## potassium cobalt fluoride (KCo2F7) (space group C2/m)
r²SCAN+U results
magnetic moment: 0.00 μB/atom

## MgMnCo4 (space group F-43m)
DFT (PBE) results
magnetic moment: 1.63 μB/atom

## K2CoFeTe3 (space group Cm)
r2SCAN meta-GGA results
magnetic moment: 0.00 μB/atom

## Na2S (space group Pnma)
HSEsol results
magnetic moment: 0.00 μB/atom

## Ge4AsTe5 (space group C2/m)
r²SCAN+rVV10 results
magnetic moment: 0.00 μB/atom

## Ta3Fe2SiC3 (space group P4/mmm)
r2SCAN meta-GGA results
magnetic moment: 0.00 μB/atom

## Sc-Pd-Sn compound ScPdSn (space group P-62c)
DFT (PBE) results
magnetic moment: 0.00 μB/atom

## cesium sodium aluminum fluoride (Cs2NaAl3F12) (space group R-3m)
DFT (PBE) results
magnetic moment: 0.00 μB/atom

## yttrium gallium oxide (Y3GaO6) (space group Cmc2_1)
HSE06 hybrid DFT results
magnetic moment: 0.00 μB/atom

## Y3Zn (space group Pm-3m)
r2SCAN meta-GGA results
magnetic moment: 0.24 μB/atom

## ScPt2B (space group P6222)
r2SCAN meta-GGA results
magnetic moment: 0.00 μB/atom

## BaZnSn2S6 (space group P1)
r²SCAN+rVV10 results
magnetic moment: 0.00 μB/atom

## Co-Ni-Cu compound CoNi2Cu (space group P4/mmm)
r2SCAN meta-GGA results
magnetic moment: 0.78 μB/atom

## Mn2TeO6 (space group R3)
r²SCAN+U results
magnetic moment: 0.00 μB/atom

## barium nickel ruthenium arsenide (BaNiRuAs2) (space group P4/nmm)
r2SCAN meta-GGA results
magnetic moment: 0.00 μB/atom

## Cs3W2NCl10 (space group I4/mmm)
r²SCAN+U+rVV10 results
remark: the magnetic order is undecided
magnetic moment: 0.00 μB/atom

## Sr2CaBN3 (space group P4/mmm)
r2SCAN meta-GGA results
magnetic moment: 0.00 μB/atom

## potassium ruthenium nitride (KRuN) (space group P4/nmm)
r²SCAN+rVV10 results
magnetic moment: 0.00 μB/atom

## potassium gadolinium copper iodide (KGdCuI5) (space group C2/c)
r2SCAN meta-GGA results
magnetic moment: 0.88 μB/atom

## Li3TeS3Cl (space group R3m)
r²SCAN+rVV10 results
magnetic moment: 0.00 μB/atom

## HgAu2SnSe4 (space group I222)
r²SCAN+rVV10 results
magnetic moment: 0.00 μB/atom

## KP2N3F2 (space group P31m)
r2SCAN meta-GGA results
magnetic moment: 0.00 μB/atom

## CdGeO3 ilmenite (space group R-3)
r²SCANh results
magnetic moment: 0.00 μB/atom

## sodium barium platinum phosphide (NaBaPtP) (space group Pnma)
DFT (PBE) results
magnetic moment: 0.00 μB/atom

## yttrium tungsten carbide (YWC2) (space group P6_3/mmc)
r2SCAN meta-GGA results
magnetic moment: 0.00 μB/atom

## Na-Pt-Au compound Na11Pt2Au7 (space group Cm)
DFT (PBEsol) results
magnetic moment: 0.00 μB/atom

## Mg-Ni-Ir-Ga compound MgNiIrGa (space group F-43m)
r2SCAN meta-GGA results
magnetic moment: 0.08 μB/atom

## radium silver mercury sulfide (RaAg2Hg2S4) (space group I4/mcm)
r²SCAN+rVV10 results
magnetic moment: 0.00 μB/atom

## CsAg2H3 (space group P-62m)
r2SCAN meta-GGA results
magnetic moment: 0.00 μB/atom

## LiLuO2 (space group P3m1)
r2SCAN meta-GGA results
magnetic moment: 0.00 μB/atom

## K2Ga2Pb (space group I4/mmm)
r2SCAN meta-GGA results
magnetic moment: 0.00 μB/atom

## AgCoP2Se6 (space group P-31c)
r²SCAN+rVV10 results
magnetic moment: 0.00 μB/atom